[DFT-PBEsol] arsenopyrite FeAsS, (001) surface, 7.9 Å thick layer (remark: doubtful): avg. NN distance r_NN = 2.180 Å, slab thickness between the outermost nuclei = 6.084 Å, minimum interatomic distance = 2.109 Å